First-principles data

When an O atom (bonded to 2 In and 1 Ga; 3.37 Å from the defect) at an O vacancy holding one H (charge -1; as H on metal; the missing O was bonded to 2 In and 1 Zn; nearest metals In at 1.8 Å, In at 1.9 Å, Zn at 2.2 Å, Ga at 3.3 Å and Zn at 3.5 Å) in amorphous InGaZnO4 (cooled at 3 K/ps) is calculated with LAK on r2SCAN geometries (remark: such values missed their lab check; a learned potential made the glass; it may ionize in a larger cell; metals trap two of the electrons, and in HSE06 such forms are almost never as stable as charge +1), the ¹⁷O quadrupole coupling C_Q (eQV_zz/h) is 5.21 MHz. We ran PBE0-D3(BJ) on r2SCAN+rVV10 geometries on the reaction Si-CH3 + CH3OH → Si-OCH3 + CH4 of one molecule with one Si-CH3 bond in Si30C10O55H30 model of organosilicate glass (SiCOH) with a methyl-to-silicon ratio of 1:3 (one bond chosen as representative, 1.84 Å long, coordination 3 O + 1 C at the attacked Si and 3 H + 1 Si at the leaving C, angles to the bond at that C 109°, 111°, 112°) (remark: barely checked against measurements; the glass is a bond-switching model; probably about 0.2 eV too low, to judge by coupled cluster on molecules) and found that its transition-state energy relative to the gas-phase molecule and pristine glass is 1.67 eV and its barrier to reaction from the molecule's energetically most favourable state beside the bond is 2.02 eV. When an O atom (neighbours Ga at 1.87 Å (which has 3 O), Ga at 1.90 Å (5 O), Zn at 1.94 Å (3 O); 2.88 Å from the defect) at an O vacancy with one H 2.9 Å away (charge 0; as H on metal; the missing O was bonded to 3 Ga; the metals nearest to the vacant site are Ga at 1.7 Å, Ga at 1.8 Å, Ga at 2.2 Å, Ga at 3.4 Å and Ga at 3.4 Å) in a-GaZnO (Ga:Zn = 5:1) is calculated with r2SCAN (remark: a learned potential made the glass; this form is never the stable one in HSE06), the s-channel spin population in the atom's projector augmented-wave sphere is 0.008 electrons and the p spin population ρp inside the atom's PAW sphere is 0.073 electrons. We ran G0W0@ωB97X-D3(BJ)//ωB97X-D3(BJ) on gaseous CoCl(CO)2 (name: dicarbonylchlorocobalt) (remark: not checked against measurements) and found that its electron binding energy of occupied level 1, numbered downward from the highest with degenerate levels taken together is 9.0 eV, its electron binding energy of occupied level 2, numbered downward from the highest with degenerate levels taken together is 9.1 eV, its electron binding energy of occupied level 3, numbered downward from the highest with degenerate levels taken together is 9.4 eV, its electron binding energy of occupied level 4, numbered downward from the highest with degenerate levels taken together is 9.5 eV, its electron binding energy of occupied level 5, numbered downward from the highest with degenerate levels taken together is 10.0 eV and its electron binding energy of occupied level 6, numbered downward from the highest with degenerate levels taken together is 10.1 eV. We ran HSE06 on the Y-F pair (Y_{Hf}–F_{O}) in monoclinic HfO2 (charge +1, spin 1/2, on the O site with 3 Hf at a mean 2.08 Å, about C1 symmetry, nucleus: Y with 6 O at 2.15 to 2.40 Å and 1 F at 2.23 Å, part of the defect, 2.4 Å from the atom with the most spin) (remark: the isotropic part lacks core polarization) and found that its smallest-magnitude principal value of the ⁸⁹Y hyperfine tensor is -1.08 MHz, its intermediate-magnitude principal value of the ⁸⁹Y hyperfine tensor is 2.07 MHz and its yttrium-89 principal hyperfine coupling of greatest magnitude is 2.16 MHz. When an O atom (bonded to 1 In and 3 Zn; 2.99 Å from the defect) at an O vacancy holding two H (charge +2; as one H on metal and a hydroxyl; the missing O was bonded to 2 In and 2 Zn; nearest metals Zn at 1.8 Å, In at 2.4 Å, In at 2.4 Å, Zn at 2.8 Å and Zn at 3.6 Å) in a-InZnO (In:Zn = 1:5) is calculated with HSE06 on r2SCAN geometries (remark: such values missed their lab check; a learned potential made the glass), the ¹⁷O quadrupole coupling C_Q (eQV_zz/h) is 2.07 MHz. We ran HSE06 on r2SCAN geometries on Nb on Si's site at the Si core of the Lomer edge dislocation in SiC (F-43m) (Burgers vector 1/2⟨110⟩, line along ⟨110⟩, glide plane (001), core structure: 5/7 ring, one defect per 12.3 Å of line) (remark: not checked against measurements; the crystal between the cell's cores is strongly sheared) and found that its ground-state charge of the core-segregated defect with EF at the middle of the band gap is 1 e, its equilibrium charge state q in the bulk for EF = E_VBM + Eg/2 is 1 e and its (+1/0) transition level above the bulk valence band maximum for the defect at the dislocation core is 1.72 eV. We ran BEEF-vdW on rev-vdW-DF2 geometries on an ordered monolayer of the amine C18H39N (R-NH2 → RNH2*, R = octadecyl) on bare ZrN(100) (3.18 molecules per nm², 1 per cell) (remark: this kind of calculation missed its lab check; such changes were mostly too negative; its size may be too small, as electrons can leak through the layer) and found that its Φ_coated − Φ_uncoated is -0.81 eV. We ran r2SCAN on an O atom (bonded to 1 Ga and 3 Zn; 3.08 Å from the defect) at interstitial H (charge +1; as a hydroxyl; nearest metals Zn at 2.4 Å, Zn at 2.4 Å, Zn at 2.4 Å, Zn at 2.7 Å and Ga at 2.7 Å) in a-GaZnO (Ga:Zn = 1:1) (remark: not checked against measurements; a learned potential made the glass; without the cell's charged background, about 0.2 eV higher per unit of positive charge; with the core hole its sign may differ) and found that its initial-state O 1s core-level binding energy shift relative to the O average in the defect-free film is 0.21 eV and its initial-state contribution to the O 1s binding energy shift, referenced to the same atom with no defect present is -0.05 eV. When the Si-N bond-breaking reaction in wet etching of silicon nitride (modeled as a Si(NHSiH3)(NH2)2-NHSiH3 cluster) by aqueous HF2⁻ with NH4⁺ (explicit solvation by 3 extra waters, 1 molar etchant in preassociated form, associative channel) is calculated with PBE0-D3(BJ)/SMD//B3LYP-D4 (remark: this method missed its lab check), the G_rel of the 3rd intermediate (adduct, T = 25 °C, zero at isolated reactants) is -41.7 kJ mol⁻¹, the ΔG_IM4 relative to the sum of the isolated reactants (adduct, T = 25 °C) is -12.2 kJ mol⁻¹, the Gibbs free energy of TS5 (H transfer) relative to the separated reactants at 25 °C is -7.0 kJ mol⁻¹, the relative Gibbs energy of intermediate 5 (adduct, 25 °C, separated reactants = 0) is -3.9 kJ mol⁻¹, the ΔG(TS6, Si–N cleavage) vs. separated reactants at 25 °C is 4.7 kJ mol⁻¹ and the G_rel of the product complex (25 °C, reference: infinitely separated reactants) is -48.7 kJ mol⁻¹. When the reaction Ru(CH2CHCHCH2)(PhEt)* → Ru(PhEt)* + CH2CHCHCH2* on Ru(10-15) precovered with 11.8 H per nm² (1.69 nm² cell, PhEt: ethylbenzene) is calculated with optB88-vdW//rev-vdW-DF2 (remark: the same calculation in rev-vdW-DF2 missed its lab check on clean surfaces' barriers; an adsorbate's ring lies on the surface, and has nearly left its metal), the ETS − EIS, with the adsorbed reactant as initial state is 0.41 eV. When an O atom (of a hydroxyl; neighbours Ga at 1.95 Å (which has 5 O), Ga at 1.99 Å (5 O); H at 0.974 Å; 0.97 Å from the defect) at interstitial H (charge +1; as a hydroxyl; nearest metals Ga at 2.5 Å, Ga at 2.5 Å, Ga at 3.3 Å, Zn at 3.4 Å and Ga at 3.5 Å) in amorphous In-Ga-Zn oxide (In:Ga:Zn = 1:3:2) (1 eV broadening, energy scale calibrated to ZnO's measured peak) is calculated with LAK with a full core hole on r2SCAN geometries (remark: such values missed their lab check; a learned potential made the glass), the oxygen K-edge XAS onset (0.25 Mb cross-section threshold) is 533.85 eV, the intensity-weighted mean energy of the O K-edge absorption (528–548 eV) is 539.34 eV, the O K-edge NEXAFS peak position (1st of 2) is 536.0 eV and the position of the 2nd of 2 oxygen K-edge absorption peaks is 544.8 eV. When I transfer from adsorbed SiCl3I to the Mo/Si-terminated tetragonal MoSi2(110) surface to give SiCl3* and I* is calculated with harmonic transition-state theory on optB88-vdW//rev-vdW-DF2 (remark: the same calculation in rev-vdW-DF2 missed its lab check on barriers), the log10(kf/s⁻¹) at 200 °C is 10.4, the log10(kf/s⁻¹) at 300 °C is 10.7, the log10(kf/s⁻¹) at 400 °C is 11.0, the log10 kb (s⁻¹ per site, unit coverages) at 300 °C is 6.9 and the log10 γ at 300 °C, γ = reaction probability per gas-surface collision is 0.0. When N on O's site next to interstitial H in MgO (Fm-3m) (charge -1, spin 1/2, about Cs symmetry, nucleus: Mg with 1 H at 1.85 Å, 1 N at 2.03 Å and 5 O at 2.09 to 2.26 Å, 1.85 Å from the atom with the most spin) is calculated with PBEsol on HSE06 geometries (remark: this charge is never the stable one), the CQ(²⁵Mg) is -9.42 MHz and the N↑ − N↓ in the atom's Voronoi cell is 0.003 electrons. When the Zn impurity on the (111) surface of Cu (Fm-3m) (surface: unreconstructed (557), step type: A, terrace width: 12.4 Å, step length per Zn: 7.6 Å, site: step-attached adatom) is calculated with PBEsol, the vertical distance above the unrelaxed step edge is -0.11 Å, the lateral distance from the unrelaxed step edge (positive towards the lower terrace) is 2.10 Å and the minimum Zn-Cu distance is 2.44 Å. We ran PBEsol on HSE06 geometries on a Rh interstitial in alpha-GaN (charge 0, spin 1/2, about C1 symmetry, nucleus: N with 3 Ga at 1.85 to 2.10 Å and 1 Rh at 1.92 Å, 1.92 Å from the atom with the most spin) (remark: the sign means little, as η is near 1) and found that its ¹⁴N NQCC is -0.96 MHz. When an isolated slab with 6 metal-atom layers built from bulk antipolar Pbca Hf0.5Zr0.5O2 in the (100) orientation (indexed using lattice parameters 10.0, 5.2 and 5.1 Å, alternating planes of hafnium and zirconium, uptake of 2 HCl per 27 Å² cell on each face) is calculated with PBEsol on r2SCAN+rVV10 geometries (remark: not checked against measurements; sensitive to the arrangement of H), the abs(E_vac(top face) − E_vac(bottom face)) is 0.00 eV. We ran LAK on r2SCAN geometries on an O atom (bonded to 2 In and 1 Zn; 3.60 Å from the defect) at interstitial H (charge -1; as a hydroxyl; nearest metals In at 2.5 Å, In at 2.5 Å, Zn at 2.5 Å, In at 2.8 Å and In at 3.0 Å) in amorphous oxide with a metal composition of In:Ga:Zn = 4:1:1 (remark: such values missed their lab check; a learned potential made the glass; metals trap two of the electrons, and in HSE06 such forms are almost never as stable as charge +1; includes a lasting rearrangement of the glass; the sign means little, as η is near 1) and found that its ¹⁷O quadrupole coupling C_Q (eQV_zz/h) is -5.11 MHz. We ran r2SCAN-D4/SMD//B3LYP-D4 on the aqueous cleavage of the Si-Si bond of SiF3-Si(SiH3)2GeH3 (a cluster model of SiGe) by HF2⁻ (3 further explicit waters, etchant at 1 mol/L, associative path) (remark: this method missed its lab check; in ωB97M-V/SMD it lies below a neighboring minimum, so is no barrier from that side) and found that its ΔG(TS4) vs. separated reactants (H transfer, 25 °C) is -23.0 kJ mol⁻¹. We ran HSE06 ΔSCF on r2SCAN+rVV10 geometries on a C atom (bonded to 2 F and C; one of 2 alike) of intact adsorbed hexafluorobutadiene on bare (101) surface of anatase TiO2 (0.86 nm⁻² coverage) (remark: not checked against measurements; at best metastable, as a reacted form is lower; less sure, as electrons probably drifted into a level that the hole pulls down) and found that its C 1s XPS chemical shift referenced to the C atom bonded to C and 2 F in the free C4F6 molecule is -0.19 eV. We ran LAK on r2SCAN geometries on an In atom (neighbours O at 2.08, 2.10, 2.20 and 2.25 Å; H at 1.79 Å; nearest metal In at 3.17 Å; 1.79 Å from the defect) at interstitial H (charge -1; as H on metal; nearest metals In at 1.8 Å, In at 2.3 Å, Ga at 2.5 Å, In at 3.2 Å and Ga at 3.5 Å) in amorphous In-Ga oxide (In:Ga = 2:1) (remark: such values missed their lab check, which had only other elements; a learned potential made the glass; usually not the lowest form at this charge) and found that its ¹¹⁵In C_Q is 221 MHz and its ηQ is 0.64. When a silicon adatom on platinum (100) is calculated with r2SCAN+rVV10 (remark: this method missed its lab check on barriers), the hopping barrier along the easiest diffusion direction is 1.584 eV. We ran HSE06 ΔSCF on r2SCAN geometries on Hf on Si's site next to a vacancy of O in α-quartz SiO2 (P3221) (charge +2, atom: O with 1 Si at 1.61 Å and 1 Hf at 1.94 Å, 1.9 Å from the defect) (remark: such values missed their lab check; an unsure alignment) and found that its O 1s XPS chemical shift relative to the defect-free host is 0.45 eV. We ran ωB97M-V//ωB97X-D3(BJ) on the gas-phase dissociation Bi(NMe2)2⁺ → Bi(NMe2) + NMe2⁺ (rearranged) (remark: not checked against measurements; a ground state's spin is unsure) and found that its dissociation energy at 0 K is 0.98 eV.